First-principles data

LDA run on a parallel bilayer of InSe midway between AbbA BccB and AbbA CaaC stacking, under a vertical pressure of 4 GPa, sites lettered from the bottom, anions in capitals (remark: not checked against measurements) finished: energy (enthalpy) relative to AbbA BccB stacking = 69.90 meV per unit cell, interlayer distance between facing atomic planes = 2.615 angstrom